r²SCAN+rVV10 run on C13H16O (Cc) finished: ratio of bulk to shear moduli (K/G) = 1.90, P-wave velocity VP = 4.11 km s⁻¹, shear-wave speed cs = 2.29 km s⁻¹, average sound velocity = 2.55 km s⁻¹, Debye temp. = 377 K, κL,min = 1.2 W/m·K
DFT-r2SCAN run on tetragonal Ba-Ag-In-Sn compound BaAgIn2Sn (No. 107) finished: optical reflectivity R at 450 nm = 63 %, optical reflectivity R at 550 nm = 56 %, optical reflectivity R at 633 nm = 62 %, optical reflectivity R at 650 nm = 62 %
r²SCAN + SOC run on monoclinic KCaSiO3(OH) (No. 4) finished: SOC-induced valence-band spin splitting = 0.00 meV, conduction-electron spin splitting = 0.00 meV
r²SCAN+rVV10 run on orthorhombic C5H3BrO2 (No. 33) finished: zz component of the Br electric-field-gradient tensor in its principal axis system = 76.6 ×10²¹ V/m², η of the EFG at Br = 0.11, Br NQCC (absolute value) = 572 MHz, max. NQR freq. (Br) = 286 MHz
DFT-r2SCAN run on Hf4GaBi (I422) finished: Ga NQCC (absolute value) = 46.9 MHz, max. NQR freq. (Ga) = 23.5 MHz, zz component of the Bi electric-field-gradient tensor in its principal axis system = 34.6 ×10²¹ V/m², η of the EFG at Bi = 0.00, Bi NQCC (absolute value) = 353 MHz, max. NQR freq. (Bi) = 58.9 MHz
r²SCAN+rVV10 run on CdGa2Te2Se2 (C2) finished: energy separation between the two highest valence bands = 0.13 eV
DFT-r2SCAN run on cubic Sc-Mg-Rh-Ga compound ScMgRhGa (No. 216) finished: imaginary dielectric function ε2 (interband only) at 3 eV = 9.0, imaginary dielectric function ε2 (interband only) at 5 eV = 8.8
DFT-r2SCAN run on C15 Laves phase GdRu2 finished: optical reflectivity R at 450 nm = 61 %, optical reflectivity R at 550 nm = 71 %, optical reflectivity R at 633 nm = 71 %, optical reflectivity R at 650 nm = 71 %